First-principles data

Crystal & Symmetry & System & Method & Remark & Result \\
\hline
aqueous cleavage of the Si-Si bond of SiH(OSiH3)(SiH3)-SiH3 (a cluster model of silicon's native oxide) by F⁻ & - & 3 additional explicit H₂O, etchant at 1 mol L⁻¹, associative reaction path & ωB97M-V/SMD//B3LYP-D4 & this method missed its lab check & ΔG$_{RC}$ relative to isolated reactants (T = 25 °C) 18.2 kJ/mol; Gibbs energy change from the separated reactants to the first intermediate (adduct) at 25 °C 26.7 kJ/mol; Gibbs energy of the 2nd intermediate with respect to the infinitely separated reactants at 25 °C (bond ruptured, new group attached to the centre) 54.3 kJ/mol; Gibbs free energy of intermediate 3 (bond cleaved, new group on the central atom) relative to the separated reactants at 25 °C 61.5 kJ/mol; Gibbs free energy of the fourth transition state (H transfer) relative to the separated reactants at 25 °C 63.6 kJ/mol; G$_{rel}$ of the product complex (25 °C, reference: infinitely separated reactants) -72.2 kJ/mol \\
bare amorphous InGaZnO4 & - & surface Zn atom (bonded to 3 O, and to C of the adsorbate; 1.7 Å below the adsorbate-free surface's top heavy atom) beside reacted MgCp2 (split into C5H5Mg (on O and Zn) and C5H5 (on In)), coverage 0.86 per nm² & HSE06 ΔSCF on r2SCAN+rVV10 geometries & its lab check passed, but had no case like this; one small patch, and a learned potential made the glass; other products may be lower & Zn 2p3/2 BE shift from the substrate signal 0.32 eV \\
TaSi$_{2}$ (tantalum disilicide) & P6$_{2}$22 & Ti substituting for Ta at the (0001) stacking fault, fault vector 1/6[2$\bar{1}$$\bar{1}$0] & r²SCAN & - & Bader charge of Ti at the site nearest the fault plane 1.27 e; d$_{min}$(Ti–X) at the site nearest the fault plane, X = any neighboring atom 2.61 Å; Bader charge of Ti far from the fault 1.27 e; shortest interatomic distance to Ti at a site far from the fault 2.575 Å; defect relaxation volume away from the fault, in the bulk-like region -1.2 Å³ \\
Al substituting for Ni at the metastable form of the coincidence interface of NiAl(110) with N-terminated wurtzite AlN(000-1) & - & substituting on the most open Ni site, one antisite atom per 0.93 nm², matched at 8:11 surface cells, rotated by 12.4°, AlN strained by 3.7% and -2.7% & r²SCAN & not checked against measurements; an idealized interface, with no sites tried inside the AlN; the clean interface may be only metastable & impurity segregation energy with respect to a substitutional lattice site in bulk NiAl (negative if bound) -2.62 eV \\